DFT results

We ran r2SCAN+rVV10 on a (110)-oriented surface of Pd5Al6 in C2/m (11.0 Å film) and found that its density of states within about 0.2 eV of the Fermi energy is 0.424 states/eV per atom. When a (100)-oriented surface of ScRu2P2 in I4/mmm (6.0 Å film) is calculated with HISS, the density of states within about 0.2 eV of the Fermi energy is 0.397 states/eV per atom. We ran TM on Pd2CuAl3 in P4/mmm and found that its density of states within about 0.2 eV of the Fermi energy is 0.281 states/eV per atom. We ran DFT-PBEsol on a (10-10)-oriented surface of Ca2Ag in P-62m (7.1 Å film) (remark: doubtful) and found that its density of states within about 0.2 eV of the Fermi energy is 0.907 states/eV per atom. We ran DFT-HSE06 on ThRh2B2C in I4/mmm and found that its density of states within about 0.2 eV of the Fermi energy is 0.145 states/eV per atom. We ran HISS on a (010) film of La2YRhPd2Sn3 (about 13 Å thick ({10-10} on the underlying hexagonal axes)) and found that its density of states within about 0.2 eV of the Fermi energy is 0.337 states/eV per atom. When MgLu2Ge2 in P4/mbm is calculated with DFT-HSE06, the density of states within about 0.2 eV of the Fermi energy is 0.193 states/eV per atom. When a (110)-oriented surface of FeCoPdNi in P4mm (5.4 Å film) is calculated with DFT-HSE06, the density of states within about 0.2 eV of the Fermi energy is 0.321 states/eV per atom, the spin polarization near the Fermi level is -20.09 % and the max. atomic spin moment ms is 3.422 μ_B.